Calculated properties

formula & space group & case & theory & remark & result \\
\hline
amorphous MgSiO3 & - & reaction Si-O + NH3 → Si-NH2 + H-O of one molecule with one Si-O bond, at one 1.62 Å bond picked as typical, with the attacked Si bonded to 4 O, and the leaving O to 1 Si and 3 Mg at angles of 80°, 128° and 139° to the bond & rev-vdW-DF2 on r²SCAN+rVV10 geometries & not checked against measurements; a learned potential made the glass; other bonds change too; the search is unsure in glasses with a metal; counted from a lower form of the glass & energy of the pre-reaction complex relative to the gas-phase molecule and the bare glass 1.13 eV \\
surface-hydroxylated m-HfO$_2$($\bar{1}$11) (2.3 OH_t and 2.3 OH_br per nm²) & - & surface Hf atom (bonded to 6 O, and to O of the adsorbate; 1.8 Å below the adsorbate-free surface's top heavy atom; one of 2 alike) beside reacted HCOOH (split into CHO2 (on Hf) and H (on O)), at a coverage of 0.76/nm² & PBEsol ΔSCF on r²SCAN+rVV10 geometries & its lab check passed, but had no case like this; its calibration, in a metal, may not carry over; other products may be lower; less sure for a transition metal in a compound & Hf 4f7/2 core ionization energy (relative to the vacuum level of the surface with no adsorbate, calibrated using one experimental peak) 21.12 eV \\
the aqueous equilibrium [Fe(NO3)2(H2O)4]⁺ + NO3⁻ ⇌ [Fe(NO3)3(H2O)2] + 2 H2O & - & ligand, in any protonation state: nitrate & ωB97M-V/C-PCM//B3LYP-D4 with no outer waters & the same calculation in ωB97M-V/SMD missed its lab check & log₁₀ K$_{bind}$ (25 °C) 10.4 \\
GaN(10$\bar{1}$0) surface terminated by one NH$_2$ per top-layer Ga and one H per top-layer N & - & reaction N-H* + GaMe3 → N-GaMe2* + CH4 (first ligand exchange), 0.99 nm² surface cell & HSE06-D3(BJ)//r²SCAN+rVV10 & r2SCAN+rVV10 missed its lab check on barriers; a higher saddle may lie on the way & surface reaction barrier from the adsorbed reactant, E$_{act}$ 1.49 eV; TS energy vs. separated reactants 0.28 eV; ΔE‡_rev (adsorbed products) 1.89 eV; overall reaction barrier, maximum energy rise from any state to a subsequent state, including product desorption 1.49 eV \\
bare (100)-oriented TiN surface & - & ordered monolayer of the thiol C18H38S (R-SH → RS* + ½ H2, R = octadecyl), grafting density 3.74 molecules/nm², 1 per simulation cell & rev-vdW-DF2 & this kind of calculation missed its lab check & monolayer thickness (top atom of the uncoated surface to top atom of the molecules, excluding H) 17.7 Å \\
(31$\bar{4}$0)-plane 180° domain wall of wz-ZnO & - & IDB* inversion domain boundary, kinks every 3½ unit cells, wall step by motion of these kinks, biaxial strain of +2% normal to the c axis & r²SCAN+rVV10 & - & mean bond length d$_{av}$ of Zn away from the domain wall 1.981 Å; mean Zn bond length at the domain wall 1.982 Å; mean bond length of Zn at the moving wall's transition state 1.987 Å \\
Ta–N bond cleavage in TaO(OH)$_2$-NHTaO(OH)$_2$ (a cluster model of the oxidized tantalum nitride surface) by F⁻ in aqueous solution & - & microsolvated by 3 extra waters, 1 mol/L etchant, metal binds the entering ligand first & ωB97M-V/SMD//B3LYP-D4 & this method missed its lab check; includes the metal's uptake of water; the metal may hold too few waters; forms with a further bridge, which can be much lower, were left out & electronic energy change on forming the reactant complex from the isolated reactants -170.5 kJ mol⁻¹; electronic energy change from the isolated reactants to the first TS (tantalum–fluorine bond formation and hydrogen transfer) -162.7 kJ mol⁻¹; INT electronic energy vs. separated reactants (non-water ligand added to metal, target bond unbroken) -238.4 kJ mol⁻¹; electronic energy of the second saddle point (Ta-N breaking) relative to the separated-reactant asymptote -188.6 kJ mol⁻¹; ΔE$_{elec}$ of the product complex vs. separated reactants -253.6 kJ mol⁻¹ \\
gaseous GaCl2(StBu)⁺ & - & doublet, cation of: (tert-butanethiolato)dichlorogallium & ωB97X-D3(BJ) & - & zero-point vibrational energy 3.443 eV \\
H-terminated Si(100)-(2×1) (one H per dimer atom) & - & Al atom (in AlCl2; bonded to 2 Cl, and to Si of the surface) of the adsorbed product of the step Si-H* + AlCl3 → Si-AlCl2* + HCl, at a coverage of 0.85/nm² & HSE06 ΔSCF on r²SCAN+rVV10 geometries & not checked against measurements; the product may have lower forms & Al 2p3/2 core-level shift with respect to Al bound to 3 Cl atoms in gaseous AlCl$_3$ -3.22 eV \\
the gas-phase addition RuO4 + H2O → RuO3(OH)2 & - & - & transition-state theory with Eckart tunneling on PBE0-D3(BJ)//ωB97X-D3(BJ) & not checked against measurements; may be far slower at low pressure & log10 of the bimolecular rate constant in cm³/(molecule·s) at 100 °C (high-pressure limit) -30.3; log10 of the bimolecular rate constant in cm³/(molecule·s) at 200 °C (high-pressure limit) -26.6; log10 of the bimolecular rate constant in cm³/(molecule·s) at 300 °C (high-pressure limit) -24.1; log10 of the bimolecular rate constant in cm³/(molecule·s) at 400 °C (high-pressure limit) -22.4 \\
β-Ga$_2$O$_3$ (space group C2/m) doped with 1.6×10²¹ cm⁻³ H (2.78% substitution on the O sublattice) & - & ordered neutral dopants, 3 Ga neighbors (1 tetrahedral), undoped-host lattice (r2SCAN), site sym. m, w/o SOC & LAK on r²SCAN geometries & the same calculation in HSE06 missed its lab check; another form is close in energy, and other methods may prefer it & Burstein–Moss shift ΔE$_{BM}$ (undoped host, rigid bands, same electron concentration) 1.350 eV; optical effective mass m*$_{opt}$ from rigidly filling the undoped host's conduction band with as many electrons 0.483 m0; bare plasma energy for the same number of electrons in the rigid bands of the undoped host 2.13 eV \\
a-In–Ga–Zn–O with cation ratio In:Ga:Zn = 3:1:2 & - & O atom (bonded to 2 In and 1 Ga; 2.50 Å from the defect) at an O vacancy (charge +2; the missing O was bonded to 2 In, 1 Ga and 1 Zn; nearest metals In at 2.1 Å, In at 2.3 Å, Ga at 2.4 Å, Zn at 2.9 Å and Ga at 3.3 Å) & r2SCAN & such values missed their lab check; a learned potential made the glass; includes a lasting rearrangement of the glass & ¹⁷O C_Q 5.11 MHz; EFG asymmetry parameter η 0.43 \\
($\bar{1}$11) surface of monoclinic ZrO$_2$, bare at first, then loaded with 3.0 HCl per nm² & - & 1.33 nm² surface cell & r²SCAN+rVV10 & - & Bader charge state (average net charge) of newly added H attached to 1 O 0.61 e; average H–O bond length of added H bonded to 1 O 0.971 Å \\
a-Si$_3$N$_4$ with an areal density of 4.3 per nm² for NH$_2$ and 4.3 per nm² for NH & - & dicarbonyl(cyclopentadienyl)cobalt adsorbed, 1.16 nm² supercell & HSE06-D3(BJ)//r²SCAN+rVV10 & not checked against measurements; one patch of a glass that a learned potential made; the slab has a lower form & energy change on adsorption of the intact molecule (negative if bound) -0.81 eV \\
CO adsorbed on the Al/Co-terminated CoAl(110) surface & - & - & detailed balance with unit sticking on RPBE//rev-vdW-DF2 & the same calculation in rev-vdW-DF2 missed its lab check on binding energies & desorption rate constant at 200 °C, log10(k/s⁻¹) -3.6; desorption rate constant at 300 °C, log10(k/s⁻¹) -0.3; desorption rate constant at 400 °C, log10(k/s⁻¹) 2.1 \\
La-doped wurtzite Al$_{0.75}$Sc$_{0.25}$N with La on 16.7% of cation sites & - & (0001) growth plane, -1% biaxial strain, disorder represented by a single quasi-random Al$_{28}$Sc$_{12}$La$_8$N$_{48}$ supercell & r²SCAN+rVV10 & - & CN_eff(Al) 3.9; mean bond distance of Al to its bonded neighbours 1.916 Å; CN_eff(La) 4.0; mean bond distance of La to its bonded neighbours 2.337 Å; CN_eff(Sc) 4.0; mean bond distance of Sc to its bonded neighbours 2.100 Å \\
Te-doped anatase TiO$_2$ (4 Te replacing Ti per 8 f.u.) & - & SQS, no configurational averaging, zero stress, space group: P1 & r²SCAN+rVV10 & not checked against measurements; the anatase cell is partly reconstructed; functionals give different forms of the anatase cell & fraction of O character at the top of the valence band 0.87; fraction of Te character at the top of the valence band 0.11; Ti character of the CBM 0.93; O character of the CBM 0.06 \\
W & Pm-3n & O migration by the interstitial mechanism & RPBE + harmonic transition-state theory on rescaled r²SCAN geometries and vibrations & the same calculation in r2SCAN missed its lab check on diffusivities & base-10 logarithm of the diffusivity D (m²/s) at 100 °C -21.2; base-10 logarithm of the diffusivity D (m²/s) at 400 °C -14.6; base-10 logarithm of the diffusivity D (m²/s) at 800 °C -11.5; apparent activation energy of the diffusion coefficient at 400 °C 1.10 eV; common logarithm of the diffusion frequency factor D₀ in m²/s at 400 °C -6.4 \\
zinc-blende SiGe & F$\bar{4}$3m, No. 216 & H$_\text{i}$-Va$_\text{Si}$ complex, an ordered alloy, charge 0, Cs symmetry, local vibrational mode: the highest of 3, mainly a stretch of Ge-H & r2SCAN & a nearby empty level may soften the modes too much & deuterium isotopic shift Δν in the harmonic approximation (D substituted for the defect H) -590.7 cm^-1; harmonic H/D frequency ratio with the defect's H replaced by D 1.405 \\
outward S diffusion at RuAl(100) (Al-terminated) & - & S_sub → S_ads at 1.4 atoms nm⁻², minimum-energy sites, subsurface site taken within the first 2.15 Å & rev-vdW-DF2 & not checked against measurements; a host atom moved far off its site; metastable, as a structure with a displaced host atom lies over 1 eV lower; the saddle leads to a state with a displaced host atom & ZPE-uncorrected overall barrier 0.82 eV; shift in activation energy due to zero-point vibrations -0.01 eV; pre-exp. factor (300 °C) 3.8e+12 s⁻¹ \\
methylated amorphous SiO2 (a model of SiOCH), with 2.8 Si-CH3 and 1.4 OH per nm² & - & reaction [C4H12NSi]* + Ru(acac)2(CO)2 → [C4H12NSi]Ru(acac)2(CO)* + CO (Ru(acac)2(CO)2 = bis(acetylacetonato)dicarbonylruthenium) at a full inhibitor layer of bis(dimethylamino)dimethylsilane (bound by SiMe2(NMe2)2 + H* → SiC4H12N* + C2H7N; 0.7 per nm²), 1.45 nm² cell, gas at 10 Pa & transition-state theory on HSE06-D3(BJ)//r²SCAN+rVV10 & not checked against measurements; one patch of a glass that a learned potential made; the slab may have a lower form; with estimated vibrations & log10 of the net rate per site in s⁻¹ at 150 °C, ignoring competing reactions -21.0; log10 of the net rate per site in s⁻¹ at 250 °C, ignoring competing reactions -17.6; log10 of the net rate per site in s⁻¹ at 350 °C, ignoring competing reactions -15.3 \\
Ca-doped BaTiO$_3$ perovskite (3 Ca replacing Ba per 8 f.u.) & - & one SQS supercell at zero stress, Pmm2 symmetry, a$_{pc}$ ≤ b$_{pc}$ ≤ c$_{pc}$ & LDA & not checked against measurements; the perovskite cell's tilts and polarity may come from its cation order; includes local shifts around the defects & average Ti polar off-centering along a 0.000 Å; mean Ti polar displacement along the b axis 0.000 Å; average polar displacement of Ti along c 0.173 Å \\
gas-phase reaction Ir(MeCp)(cod) → Ir(cyclo[CH2CH2CHCHCH2CHCHCH])(MeCp) + H & - & cod: 1,5-cyclooctadiene & a collision-limit estimate on PBE0-D3(BJ) with Lindemann falloff & not checked against measurements & log10 of an upper bound on the rate constant in s⁻¹ at 300 °C, in 100 Pa of N$_2$ -16.4 \\
1st TS of Si-O scission in SiO$_2$ wet etching (etchant HF, water solvent, cluster model Si(OSiH$_3$)(OH)$_2$-OSiH$_3$) & - & 1 further explicit water, etchant at 1 mol/L, associative path; at this point: Si-F forms and 2 H transfers & B3LYP-D4/C-PCM & - & Si(central)–O(leaving) bond length 1.691 Å; imaginary frequency magnitude 215 cm^-1; length of the forming Si–F bond 2.052 Å; ∠(forming bond, bond to LG) 179 ° \\
TiAl & P4/mmm & O trapped at a vacancy of Al & r2SCAN & not checked against measurements; run without spin, though r2SCAN would give the crystal moments & common logarithm of the vacancy content per matrix atom that puts half of the O in O–vacancy complexes at 100 °C -20.8; common logarithm of the vacancy content per matrix atom that puts half of the O in O–vacancy complexes at 400 °C -12.0; common logarithm of the vacancy content per matrix atom that puts half of the O in O–vacancy complexes at 800 °C -7.9 \\
amorphous In-Ga-Zn oxide (In:Ga:Zn = 1:1:2) & - & O atom (neighbours Zn at 2.00 Å (which has 4 O), In at 2.17 Å (5 O), In at 2.27 Å (5 O), In at 2.28 Å (5 O); 2.82 Å from the defect) at an O vacancy (charge +2; the missing O was bonded to 1 In, 1 Ga and 2 Zn; nearest metals Zn at 1.8 Å, In at 2.3 Å, Zn at 2.5 Å, Zn at 3.0 Å and Ga at 3.1 Å), 1 eV broadening, energy scale calibrated to ZnO's measured peak & LAK with a full core hole on r²SCAN geometries & such values missed their lab check; a learned potential made the glass; includes a lasting rearrangement of the glass & O K-edge XANES onset energy at σ = 0.25 Mb 531.22 eV; absorption-weighted mean photon energy ⟨E⟩ at the O K edge from 528 to 548 eV 538.08 eV; location of the 1st of 3 maxima in the O K-edge absorption cross-section 532.4 eV; energy of the 2nd of 3 maxima in the oxygen K-edge X-ray absorption spectrum 534.4 eV; energy of the 3rd of 3 absorption maxima at the oxygen K edge 537.0 eV \\
bare Ru(0001) & - & reaction Ta(NtBu)(NMe2)3 → Ta(NtBu)(NMe2)2* + NMe2* (Ta(NtBu)(NMe2)3 = (tert-butylimido)tris(dimethylamido)tantalum) at a full inhibitor layer of aniline (bound by aniline → C6H6N* + ½ H2; 1.9 per nm²), less one molecule per cell,, 1.57 nm² cell, gas at 10 Pa & transition-state theory on optB88-vdW//r²SCAN+rVV10 & not checked against measurements; with estimated vibrations & Arrhenius activation energy at 250 °C, relative to the adsorbed state 1.10 eV; base-10 logarithm of the unimolecular rate constant from the adsorbed state in s⁻¹ at 250 °C 2.5; log10 of the reverse rate constant in s⁻¹ at 250 °C 8.7; log10 of forward reaction events per site per second at 250 °C, disregarding the reverse reaction 2.5 \\
interstitial H2O (molecular or as 2 OH) in low-density amorphous InGaZnO$_4$ (ρ = 4.75 g/cm³) & - & at a site beside a void where it rests at charge 0 as two hydroxyls, with O bonded to Ga at 1.84 Å, In at 2.45 Å, and O bonded to Zn at 1.92 Å, In at 2.25 Å & HSE06 (relaxed in HSE06) & a learned potential made the glass; not checked against measurements, and a related check on crystals missed; one site in one model & relative energy of the two-OH form (intact molecule taken as zero) -0.37 eV \\
RhAl & Pm$\bar{3}$m, No. 221 & F$_\text{i}$ center & PBEsol + defect scattering theory & not checked against measurements & residual resistivity per atomic percent in the dilute limit 7.67 μΩ cm per at.% \\
amorphous In-Ga-Zn oxide (In:Ga:Zn = 10:1:1) & - & O atom (bonded to 4 In; 3.16 Å from the defect) at an O vacancy holding two H (charge +2; as one H on metal and a hydroxyl; the missing O was bonded to 3 In and 1 Zn; nearest metals In at 1.9 Å, In at 2.3 Å, Zn at 2.6 Å, In at 2.8 Å and In at 3.4 Å) & LAK on r²SCAN geometries & such values missed their lab check; a learned potential made the glass & ¹⁷O C_Q -1.17 MHz \\
gaseous VCl3I & - & name: trichloroiodovanadium & PBE0-D3(BJ)//ωB97X-D3(BJ) & not checked against measurements; probably a little low, as the bonds to iodine come out too short & EA_vert 3.53 eV; anion VDE 4.28 eV \\
amorphous In-Ga-Zn oxide (In:Ga:Zn = 1:3:2) & - & O atom (bonded to 1 Ga and 3 Zn; 3.32 Å from the defect) at an O vacancy (charge +2; the missing O was bonded to 1 In, 1 Ga and 2 Zn; nearest metals In at 2.4 Å, Zn at 2.5 Å, Zn at 2.8 Å, Ga at 3.0 Å and Ga at 3.3 Å) & r2SCAN & not checked against measurements; a learned potential made the glass; without the cell's charged background, about 0.2 eV higher per unit of positive charge; with the core hole its sign may differ & initial-state O 1s core-level shift (CLS) from the mean O binding energy in the defect-free film 0.23 eV; initial-state oxygen 1s core-electron binding energy minus that of the same atom without the defect 0.04 eV \\